At the HSE06 on r2SCAN geometries level, a Zn atom (bonded to 4 O at 1.85 to 2.40 Å) in amorphous-phase InGaZnO$_4$ (pristine, quenched model 2) (remark: such values missed their lab check; a learned potential made the glass) shows a zinc-67 quadrupolar coupling C_Q of 44.1 MHz.